| formula | space group | case | theory | remark | result |
|---|---|---|---|---|---|
| amorphous SiO2 with 4.1 OH per nm² | - | reaction O-H* + SiHCl3 → O-SiCl3* + H2 (first ligand exchange), 1.45 nm² cell | r2SCAN+rVV10 | one patch of a glass that a learned potential made | zero-point correction to the barrier height measured from the adsorbed reactants -0.06 eV; ΔE_ZPE of the TS, referenced to infinitely separated reactants -0.05 eV; ΔZPE_ads (pre-reaction state) 0.01 eV; vibrational zero-point energy of the separated products relative to the separated reactants -0.22 eV |
| gas-phase reaction CF4 → CF3 + F | - | - | r2SCAN-D4//PBE0-D3(BJ) | - | ΔHr(T = 298 K) 525.0 kJ/mol |
| breaking of the Si–N bond by two molecules of aqueous HF in a SiF3-NHSiH3 cluster representing silicon nitride | - | 3 further explicit waters, etchant at 1 mol/L, its parts already together, associative path | DLPNO-CCSD(T)/CBS//B3LYP-D4 plus ωB97M-V/SMD solvation | this method missed its lab check; the change with temperature is unreliable; rough, as its top isn't a saddle; ωB97M-V's Si-N barriers are far below those from measured etch rates | log10 of the per-bond transition state theory rate in s⁻¹ at 80 °C with 1 M preformed etchant complex 5.6 |
| an O vacancy near the interface of amorphous HfO2 on amorphous SiO2 | - | 3.1 Å into the amorphous SiO2 from interface 1, at a site bonded to 2 Si | HSE06 | one site in one model; this method missed its lab check; includes rebonding | mass-weighted displacement ΔQ between charge states +2 and 0 19.7 amu^½ Å |
| single adsorbed Mo atom on Mo(110) surface-alloyed with Al to 25% of the top layer | - | - | transition-state theory on r2SCAN+rVV10 | not checked against measurements; the added element's arrangement is assumed | site-to-site jump frequency per path along the easiest direction at 25 °C 1.7e-09 s⁻¹; site-to-site jump frequency per path along the easiest direction at 100 °C 3.2e-05 s⁻¹; site-to-site jump frequency per path along the easiest direction at 250 °C 2.4 s⁻¹; site-to-site jump frequency per path along the easiest direction at 400 °C 1200 s⁻¹ |
| TaTiN2 | I4_1/amd, #141 | tantalum-site aluminum, an ordered alloy | RPBE on r2SCAN geometries | not checked against measurements | Al impurity formation energy, referenced to bulk Al and bulk Ta -0.03 eV |
| amorphous In-Ga-Zn oxide (In:Ga:Zn = 4:1:1) | - | In atom (bonded to 5 O at 2.09 to 2.20 Å), defect-free, quenched sample 4 | r2SCAN | such values missed their lab check, which had only other elements; a learned potential made the glass | ¹¹⁵In quadrupolar coupling constant C_Q 310 MHz; asymmetry parameter η of the electric field gradient tensor 0.40 |
| InGaZnO4 in a low-density amorphous state at 4.75 g/cm³ | - | O atom (of a hydroxyl; neighbours In at 2.23 Å (which has 5 O), In at 2.26 Å (5 O), Zn at 2.37 Å (4 O); H at 0.966 Å; 0.97 Å from the defect) at interstitial H (charge +1; as a hydroxyl; nearest metals In at 2.7 Å, In at 2.8 Å, Zn at 2.9 Å, In at 3.2 Å and In at 3.6 Å) | HSE06 on r2SCAN geometries | such values missed their lab check; a learned potential made the glass; includes a lasting rearrangement of the glass | ¹⁷O quadrupolar coupling constant C_Q -6.70 MHz; asymmetry parameter η of the electric field gradient tensor 0.45 |
| surface decomposition of SiCl3F* to SiCl2F* + Cl* on the Si termination of CoSi2(111) | - | - | r2SCAN+rVV10//rev-vdW-DF2 | the same calculation in rev-vdW-DF2 missed its lab check | ETS − EIS, with the adsorbed reactant as initial state 1.04 eV; ETS − E(gas-phase reactant) 0.63 eV |
| amorphous In-Ga-Zn oxide (In:Ga:Zn = 1:1:4) | - | O atom (bonded to 2 In and 1 Zn; 3.90 Å from the defect) at an O vacancy holding two H (charge +2; as one H on metal and a hydroxyl; the missing O was bonded to 1 In and 3 Zn; nearest metals Zn at 1.9 Å, Zn at 2.0 Å, Zn at 2.4 Å, In at 2.6 Å and Ga at 3.1 Å) | r2SCAN | such values missed their lab check; a learned potential made the glass | ¹⁷O quadrupolar coupling constant C_Q 4.88 MHz; asymmetry parameter η of the electric field gradient tensor 0.12 |
| wurtzite AlN with Sc on 33.3% of the cation sites | - | (0001) film at +1% biaxial strain, one quasi-random Al32Sc16N48 cell | r2SCAN | the same calculation in r2SCAN+rVV10 missed its lab check | thickness coupling coefficient kt² 25.3 % |
| m-hafnium oxide | - | hafnium-site iron, in its lowest form at each charge | DD-r2SCAN | not checked against measurements | (-2/-1) charge transition level above the VBM 4.17 eV; pressure coefficient of ε(-1/-2) − EV 35 meV/GPa; shift per unit pressure of the (-1/-2) trap depth measured from the conduction band edge, EC − ET -27 meV/GPa |
| the reactant complex of the gas-phase reaction HN(CH3)2 + SiCl(OSiH3)3 → HCl + Si(OSiH3)3(N(CH3)2) | - | singlet; second reactant: a molecular model of a chloride; surface modeled: silica | ωB97X-D3(BJ) | - | silicon–nitrogen distance for the bond that the reaction forms 3.35 Å; Mayer bond order of the Si–N bond formed in the reaction 0.00 |
| an adlayer of atomic Ti on Si/Ti-terminated C54-TiSi2(131) (axes a < b < c) | - | 1.11 nm² cell | optB88-vdW//rev-vdW-DF2 | not checked against measurements; the surface itself rearranges; lies above a mixture of thinner and denser layers in rev-vdW-DF2 | mean formation energy per adsorbate at 3.6 per nm², against Ti(s) 0.37 eV |
| gas-phase reaction Ge(iBu)Cl3 → GeHCl3 + Me2C=CH2 | - | - | r2SCAN-D4//PBE0-D3(BJ) | not checked against measurements | 298 K reaction enthalpy 122.9 kJ/mol |
| O_i defect in amorphous In-Ga-Zn oxide, cation ratio In:Ga:Zn = 2:3:1 | - | at a site where it rests at charge 0 as a peroxide ion, with O bonded to Ga at 2.06 Å, Ga at 2.24 Å, In at 2.28 Å, and O bonded to In at 2.19 Å, In at 2.45 Å | r2SCAN | a learned potential made the glass; not checked against measurements, and a related check on crystals missed; the RPA puts such levels lower in energy; one site in one model | (-2/0) charge transition level below the CBM 0.48 eV |
| bare W(110) slab | - | reaction WCl5 → WCl4* + Cl* at a full inhibitor layer of aniline (bound by aniline → C6H6N* + ½ H2; 2.0 per nm²), 1.48 nm² cell, gas at 10 Pa | transition-state theory on r2SCAN+rVV10 | not checked against measurements; from a constrained structure, not a true saddle; the inhibitors move aside, over an unknown barrier; the product can fall back, so it assumes a further step that takes 1 s; with estimated vibrations | common logarithm of the net per-site reaction rate in s⁻¹ at 250 °C, competition from other reactions ignored 2.8; common logarithm of the net per-site reaction rate in s⁻¹ at 400 °C, competition from other reactions ignored 2.2; common logarithm of the net per-site reaction rate in s⁻¹ at 550 °C, competition from other reactions ignored 1.8 |
| beta-Ga2O3 | C2/m | In on Ga's site, on the 4i site with 6 O neighbours at a mean 2.00 Å | r2SCAN with HSE06 band edges | - | single stable charge state of the dopant 0.00 e |
| hydroxylated α-Al2O3(0001), with 15.3 bridging OH per nm² | - | reaction O-H* + O-Si(OEt)3* → (O)2Si(OEt)2* + EtOH (later ligand exchange; following O-H* + Si(OEt)4 → O-Si(OEt)3* + EtOH; the grafted Si is bonded to one O of the surface), 1.37 nm² cell | r2SCAN+rVV10 | not checked against measurements | overall reaction energy, products separated 1.10 eV; E_rxn to the isolated products, best site sampled 1.04 eV; reaction energy, final state = products on the surface before desorption 0.37 eV; energy cost of desorbing the gaseous product from the surface 0.73 eV |
| CH3NCH2O* + O* → CH3NCHO* + OH* step on the (111) surface of Cu | - | - | rev-vdW-DF2 | - | dTS(C-H), breaking bond 1.23 Å; hydrogen-oxygen distance in the activated complex (bond being formed) 1.51 Å; imaginary frequency of the transition state (magnitude, rigid slab) 946 cm-1; transition-state net Bader charge of the adsorbate -1.52 e; ΔZPE‡ (forward) -0.14 eV |
| gallium phosphide | F-43m, #216 | Sb_P at the (111) intrinsic stacking fault, charge 0, relative to its site in the bulk | HSE06 on r2SCAN geometries (VASP) | not checked against measurements | E_site (hexagonal stacking, 0.4 Å from the fault midplane toward the anion face) -0.036 eV; E_site at d = 2.8 Å from the fault center (cation-face side, hexagonal layer) -0.028 eV |
| non-crystalline In-Zn oxide of metal composition In:Zn = 1:2 | - | O atom (bonded to 2 In and 2 Zn; 2.41 Å from the defect) at interstitial H (charge -1; as H on metal; nearest metals Zn at 1.7 Å, Zn at 1.7 Å, Zn at 1.8 Å, Zn at 2.8 Å and In at 3.2 Å) | r2SCAN | such values missed their lab check; a learned potential made the glass; it may ionize in a larger cell; usually not the lowest form at this charge | ¹⁷O quadrupolar coupling constant C_Q 2.47 MHz; asymmetry parameter η of the electric field gradient tensor 0.63 |
| amorphous indium gallium zinc oxide with an atomic ratio of In:Ga:Zn = 1:2:1 | - | 99 O atoms, defect-free, quenched sample 1 | r2SCAN with semicore states | such values missed their lab check; a learned potential made the glass | mean absolute C_Q(¹⁷O) (all sites) 3.99 MHz; mean absolute ¹⁷O quadrupolar coupling constant C_Q over the 57 sites coordinated by 3 metal atoms 5.00 MHz; mean absolute ¹⁷O quadrupolar coupling constant C_Q over the 42 sites coordinated by 4 metal atoms 2.63 MHz |
| bond scission in a free Ga(NH3) molecule yielding Ga and NH3 | - | - | CCSD(T)//ωB97X-D3(BJ) | not checked against measurements | BDE(0 K) 0.31 eV |
| cristobalite-like germanium diselenide | I-42d, #122 | germanium-site gadolinium | r2SCAN+rVV10 | - | Bader charge of the Gd atom in charge state +1 1.85 e; Bader charge of the Gd atom in charge state -1 1.80 e |
| gas-phase ion-pair formation e⁻ + GaCl2(dmae) → GaCl(dmae)⁺ + Cl⁻ + e⁻ | - | dmae: 2-dimethylaminoethoxo | r2SCAN-D4//ωB97X-D3(BJ) | not checked against measurements | 0 K thermochemical threshold energy 7.09 eV |
| Ru(CH3C(CH)CHC(CH2)CH3) fragment adsorbed on the (10-15) surface of ruthenium | - | - | r2SCAN+rVV10//rev-vdW-DF2 | the same calculation in rev-vdW-DF2 missed its lab check | formation energy with Ru(s), CH4(g) and H2(g) as reference states 4.40 eV |
| baddeleyite (zirconia) | - | interstitial hydrogen atom complexed with oxygen-site fluorine, charge +1, spin 1/2, on the O site with 3 Zr at a mean 2.09 Å, about C1 symmetry, nucleus: Zr with 7 O at 2.08 to 2.25 Å, 3.25 Å from the atom with the most spin | HSE06 | hardly checked against measurements for such a metal; this charge is never the stable one; much of the isotropic part may be the PAW potential's error; the isotropic part is numerically unsure by about 3 MHz; the orbital term is left out, and may be large; the isotropic part lacks core polarization | smallest-magnitude principal value of the ⁹¹Zr hyperfine tensor 14.0 MHz; intermediate-magnitude principal value of the ⁹¹Zr hyperfine tensor 26.8 MHz; largest-magnitude principal value of the ⁹¹Zr hyperfine tensor 31.0 MHz |
| InAs | F-43m | slip by 1/2[1-10] on (111), in the shuffle set, with 2×10²⁰ free electrons per cm³ | r2SCAN | - | length of the slip vector, b 4.320 Å |
| zinc-blende GaAs | F-43m | Pb on Ga's site, charge +1, no free-carrier scattering, 1e20 defects/cm³ | PBEsol (partly with r2SCAN force constants) + T-matrix and Boltzmann transport | the same calculation in r2SCAN missed its lab check on dopants that give free carriers; the defect's scattering is probably a little low; from a small supercell, whose images affect the defect strongly | mean defect scattering rate of 0.5 THz phonons 0.069 ns⁻¹; mean defect scattering rate of 1 THz phonons 3.0 ns⁻¹; mean defect scattering rate of 1.5 THz phonons 140 ns⁻¹; mean defect scattering rate of 2 THz phonons 41 ns⁻¹; mean defect scattering rate of 3 THz phonons 32 ns⁻¹; mean defect scattering rate of 4 THz phonons 16 ns⁻¹ |
| non-crystalline In-Zn oxide of metal composition In:Zn = 1:3 | - | Zn atom (bonded to 4 O; 3.69 Å from the defect) at interstitial H (charge -1; as a hydroxyl; nearest metals In at 2.3 Å, Zn at 2.4 Å, Zn at 2.6 Å, In at 2.7 Å and Zn at 2.7 Å) | HSE06 on r2SCAN geometries | such values missed their lab check; a learned potential made the glass; it may ionize in a larger cell; metals trap two of the electrons, and in HSE06 such forms are almost never as stable as charge +1 | C_Q(⁶⁷Zn) 18.3 MHz |
| SiF4/NiAl(110), clean surface | - | coverage 1.08 per nm², intact | r2SCAN+rVV10 | this method missed its lab check; partly dissociated, with a bond stretched by over 18% | adsorption energy, defined as E(adsorbate/surface) − E(surface) − E(free adsorbate) -0.58 eV |